Calculated properties

transition-state theory on rev-vdW-DF2//r2SCAN+rVV10 run on clean Cu(111) surface, reaction [CH3S]* + HfCl4 → Cl* + [CH3S]HfCl3 at a full inhibitor layer of methanethiol (bound by MeSH → CH3S* + ½ H2; 6.1 per nm²), less one molecule per cell,, cell footprint 1.48 nm², gas pressure set to 10 Pa (remark: not checked against measurements; no saddle was found; the products lie above the transition state; with estimated vibrations) finished: log10 of the reaction probability per surface collision at 250 °C = -4.7
binary-encounter-Bethe (BEB) theory on Hartree-Fock orbitals with an ωB97M-V threshold run on gaseous SiMe2(SiMe3), name: dimethyl(trimethylsilyl)silicon (remark: not checked against measurements) finished: total electron ionization cross section at 50 eV = 20.9 Å², total electron ionization cross section at 70 eV = 21.7 Å², total electron ionization cross section at 100 eV = 20.7 Å², total electron ionization cross section at 200 eV = 15.8 Å², total electron ionization cross section at 500 eV = 9.04 Å², total electron ionization cross section at 1000 eV = 5.41 Å²
ωB97X-D3(BJ) run on gaseous HfPh(OMe)3, name: trimethoxo(phenyl)hafnium finished: E_ZPE = 5.853 eV
B3LYP-D4/C-PCM run on the second transition state in the aqueous cleavage of the Si-O bond of Si(NH2)2(OH)-OSiH3 (a cluster model of silicon oxynitride) by water (helped by H3PO4), 3 further explicit waters, etchant at 1 mol/L, associative path; at this point: H transfer finished: length of the Si–O bond to the leaving group = 1.656 Å, magnitude of the imaginary frequency ν‡ = 312 cm-1
rev-vdW-DF2//r2SCAN+rVV10 run on initially clean Mo(110) after adsorption of 4.8 F atoms per nm², reaction F(g) → F(surface), A = 0.84 nm² per surface cell (remark: r2SCAN+rVV10 missed its lab check) finished: average ΔE of reaction over the coverage range from zero to the present coverage = -5.25 eV
scalar-relativistic Hartree-Fock run on an isolated pair of neutral Zr and Tl atoms, lowest electronic state found, head-on collision, by centre-of-mass energy (remark: not checked against measurements) finished: internuclear separation at closest approach for E = 300 eV = 0.987 Å, internuclear separation at closest approach for E = 1000 eV = 0.738 Å, internuclear separation at closest approach for E = 3000 eV = 0.536 Å
r2SCAN-D4//ωB97X-D3(BJ) run on the gas-phase abstraction Rh(Me-amd)(CO)2 + OH → Rh(CH3NC(CH2)NCH3)(CO)2 + H2O, Me-amd: N,N'-dimethylacetamidinate (remark: the same calculation in ωB97M-V missed its lab check on activation energies) finished: H(TS) − H(separated reactants) at 298 K on the doublet (S = 1/2) surface = -54.0 kJ/mol
r2SCAN run on amorphous indium gallium oxide with an atomic In:Ga ratio of 1:5, Ga atom (neighbours O at 1.83, 1.86, 2.02 and 2.10 Å; nearest metal Ga at 2.97 Å; 3.67 Å from the defect) at an O vacancy (charge +1; the missing O was bonded to 3 Ga; nearest metals Ga at 1.8 Å, Ga at 1.8 Å, Ga at 2.0 Å, Ga at 3.3 Å and Ga at 3.5 Å) (remark: a learned potential made the glass; this form is never the stable one in HSE06) finished: s-projected atomic spin population (PAW sphere) = 0.010 electrons, p spin population ρp inside the atom's PAW sphere = 0.008 electrons, d-orbital spin population in the atom's PAW sphere = 0.001 electrons